Computed values

NbAl2 (P6/mmm) was studied in PBE, where its mean density of states in a window of roughly ±0.2 eV centred on EF equals 0.585 states/eV per atom and its average band velocity magnitude at EF equals 4.217 10⁵ m/s. WSnS4 (P-6m2) (+1.2% biaxial strain in the (0001) plane) was studied in PBE+D3(BJ), where its unit cell dimension a equals 3.402 Å, its lattice parameter c equals 11.92 Å, its D_calc equals 5.987 g/cc, its mean NN distance equals 2.513 Å, its shortest S–X distance (X in the first shell) equals 2.468 Å and its maximum first-shell bond length around sulfur equals 2.557 Å. Within r2SCAN+D3(BJ), Al4TeSeS2 (P3m1) (at 3 GPa) (remark: without LO-TO splitting) is found to have a highest phonon wavenumber at q = 0 (without LO–TO splitting) of 489 cm⁻¹. FeCu2 (Fm-3m, #225) was studied in EAM (force field), where its single-crystal elastic constant C11 equals 105.3 GPa, its single-crystal elastic constant C12 equals 114.1 GPa and its single-crystal elastic constant C44 equals -14.07 GPa.